Task: estimate the r2SCAN+rVV10 result for a freestanding ZrO$_2$ membrane with (110) faces and 8 cation layers, derived from the polar oIII polymorph (Pca2_1) (bulk P along [001], 1 surface oxygen per face per 37 Å² cell replaced, each by 2 fluorine atoms) (remark: not checked against measurements).
Answer: distance between cation planes 1 and 2, counting inward from the surface (average of top and bottom faces) 1.497 Å, distance between cation planes 2 and 3, counting inward from the surface (average of top and bottom faces) 2.112 Å, distance between cation planes 3 and 4, counting inward from the surface (average of top and bottom faces) 1.583 Å and distance between cation planes 4 and 5, counting inward from the surface (average of top and bottom faces) 2.067 Å

Task: estimate the r2SCAN+rVV10 result for an unsupported 4-cation-layer Hf$_{0.5}$Zr$_{0.5}$O$_2$ (112) slab cleaved from the tetragonal P42/nmc phase (indices defined for lattice constants 3.6, 3.6, 5.2 Å, hafnium and zirconium occupying alternate planes, nothing adsorbed) (remark: not checked against measurements; the film left that phase as it relaxed, and what it became depends on the search).
Answer: distance between cation planes 1 and 2, counting inward from the surface (average of top and bottom faces) 1.163 Å and distance between cation planes 2 and 3, counting inward from the surface (average of top and bottom faces) 2.570 Å

Task: estimate the r2SCAN+rVV10 result for an m-HfO$_2$ (010) slab in vacuum (P21/c, 6 cation layers) (surface loading of 1 HCl for every 26 Å² of each face) (remark: not checked against measurements).
Answer: distance between cation planes 1 and 2, counting inward from the surface (average of top and bottom faces) 2.591 Å, distance between cation planes 2 and 3, counting inward from the surface (average of top and bottom faces) 2.598 Å and distance between cation planes 3 and 4, counting inward from the surface (average of top and bottom faces) 2.586 Å

Q: What does r2SCAN+rVV10 give for a free-standing brookite TiO$_2$(001) slab with 6 cation layers (planes indexed using lattice constants 9.2, 5.4, 5.1 Å, after adsorption of 2 HF on each face of the 50 Å² cell) (remark: not checked against measurements)?
A: The distance between cation planes 1 and 2, counting inward from the surface (average of top and bottom faces) is 2.572 Å, the distance between cation planes 2 and 3, counting inward from the surface (average of top and bottom faces) is 2.567 Å and the distance between cation planes 3 and 4, counting inward from the surface (average of top and bottom faces) is 2.552 Å.

Task: estimate the r2SCAN+rVV10 result for a free-standing (001) film of 6 cation layers cut from α-PbO2-type (Pbcn) GeO2 (indexed on a 4.3 × 5.3 × 4.8 Å cell, bare) (remark: not checked against measurements).
Answer: distance between cation planes 1 and 2, counting inward from the surface (average of top and bottom faces) 2.433 Å, distance between cation planes 2 and 3, counting inward from the surface (average of top and bottom faces) 2.404 Å and distance between cation planes 3 and 4, counting inward from the surface (average of top and bottom faces) 2.379 Å

Q: What does r2SCAN+rVV10 give for the 6-cation-layer free-standing (100) slab of NaCl-type MgO (Fm-3m) (clean surface) (remark: not checked against measurements)?
A: The distance between cation planes 1 and 2, counting inward from the surface (average of top and bottom faces) is 2.071 Å, the distance between cation planes 2 and 3, counting inward from the surface (average of top and bottom faces) is 2.097 Å and the distance between cation planes 3 and 4, counting inward from the surface (average of top and bottom faces) is 2.092 Å.

Task: estimate the r2SCAN+rVV10 result for a (11-20)-cut slab of B4 (wurtzite, P63mc) AlN with 16 cationic layers and vacuum on both sides (clean surface) (remark: not checked against measurements).
Answer: distance between cation planes 1 and 2, counting inward from the surface (average of top and bottom faces) 1.318 Å, distance between cation planes 2 and 3, counting inward from the surface (average of top and bottom faces) 1.611 Å, distance between cation planes 3 and 4, counting inward from the surface (average of top and bottom faces) 1.536 Å, distance between cation planes 4 and 5, counting inward from the surface (average of top and bottom faces) 1.556 Å, distance between cation planes 5 and 6, counting inward from the surface (average of top and bottom faces) 1.550 Å and distance between cation planes 6 and 7, counting inward from the surface (average of top and bottom faces) 1.552 Å